Crystal  Case  Theory  Remark  Net s spin on the atom (in its PAW sphere) [electrons]  Net p spin on the atom (in its PAW sphere) [electrons]  Net d spin on the atom (in its PAW sphere) [electrons]
amorphous InGaZnO4 (cooled at 270 K/ps)  Ga atom (neighbours O at 1.84, 1.85, 1.85 and 1.89 Å; nearest metal Ga at 3.06 Å; 4.18 Å from the defect) at an O vacancy (charge +1; the missing O was bonded to 1 In, 1 Ga and 2 Zn; nearest metals Ga at 1.8 Å, Zn at 2.1 Å, In at 2.3 Å, Zn at 2.7 Å and Ga at 3.5 Å)  r²SCAN  a learned potential made the glass; it may ionize in a larger cell; this form is never the stable one in HSE06  0.004  0.005  0.001